DFT results

r2SCAN shifted to the HSE06 gap gives triclinic Nb2Sr4O9 (P-1) a refractive index at long wavelengths of 2.02, an electronic permittivity of 4.07, a refractive index at 589 nm of 2.07, a birefringence at long wavelengths of 0.036, a birefringence at 589 nm of 0.038 and a Abbe number of 27.
r2SCAN+rVV10 shifted to the HSE06 gap gives cubic SmLiCs2Br6 (Fm-3m) (remark: 4f levels left out) a refractive index at long wavelengths of 1.81, an electronic permittivity of 3.27, a refractive index at 589 nm of 1.85, a Abbe number of 31, an onset of direct absorption at 1 per μm of 5.34 eV and a computed onset above band gap of 0.16 eV.
r2SCAN+rVV10 shifted to the HSE06 gap gives triclinic C8H7N3O4 (P-1) a refractive index at long wavelengths of 1.81, an electronic permittivity of 3.27, a refractive index at 589 nm of 1.86, a birefringence at long wavelengths of 0.514, a birefringence at 589 nm of 0.572 and a Abbe number of 19.
r2SCAN+U+rVV10 shifted to the HSE06 gap gives monoclinic NiF3 (P2/m) a refractive index at long wavelengths of 1.45, an electronic permittivity of 2.10, a refractive index at 589 nm of 1.46, a birefringence at long wavelengths of 0.134, a birefringence at 589 nm of 0.139 and a Abbe number of 74.
r2SCAN shifted to the HSE06 gap gives tetragonal ZnMg30SrO32 (P4/mmm) a refractive index at long wavelengths of 1.70, an electronic permittivity of 2.89, a refractive index at 589 nm of 1.72, a birefringence at long wavelengths of 0.001, a birefringence at 589 nm of 0.001 and a Abbe number of 65.
r2SCAN shifted to the HSE06 gap predicts that rhombohedral AmFr2Te3O12 (R-3m) has a refractive index at long wavelengths of 1.89, an electronic permittivity of 3.58, a refractive index at 589 nm of 1.94, a birefringence at long wavelengths of 0.082, a birefringence at 589 nm of 0.104 and a Abbe number of 25.
r2SCAN+U shifted to the HSE06 gap predicts that orthorhombic FeLi2F5 (Cmcm) has a refractive index at long wavelengths of 1.46, an electronic permittivity of 2.12, a refractive index at 589 nm of 1.47, a birefringence at long wavelengths of 0.035, a birefringence at 589 nm of 0.038 and a Abbe number of 45.
r2SCAN shifted to the HSE06 gap predicts that monoclinic PaMnPbO6 (C2) has a refractive index at long wavelengths of 2.20, an electronic permittivity of 4.82, a refractive index at 589 nm of 2.27, a birefringence at long wavelengths of 0.144, a birefringence at 589 nm of 0.154 and a Abbe number of 21.